Formula; Space group; Method; Remark; Top optical phonon [cm⁻¹]
Na4CsI5; Immm; r2SCAN; without LO-TO splitting; 158